Simulation summary

BaGe2O5 (Cmce), La on Ba's site, in the growth that favours it most by r²SCAN with HSE06 band edges → formation energy (charge +1, Fermi level at VBM) -2.24 eV, formation energy (charge 0, Fermi level at VBM) 1.64 eV, formation energy (charge -1, Fermi level at VBM) 6.31 eV
orthorhombic Pt1 Sn3 V12 (Pmmm, No. 47) by r2SCAN meta-GGA → electric field gradient V_zz at Pt -2.77 ×10²¹ V/m², platinum electric field gradient (EFG) asymmetry parameter 0.90
monoclinic Au6 Mn1 Pt1 (C2/m, No. 12) by r²SCAN + SOC → Pt orbital moment for magnetization along [1 0 −0.06] 0.019 μB
EuOs4Sb12 (Im-3), 189Os Mössbauer spectrum by r²SCAN+rVV10 → eQV_zz(Os) 9.68 mm/s, electric field gradient V_zz at Os 13.6 ×10²¹ V/m², osmium electric field gradient (EFG) asymmetry parameter 0.00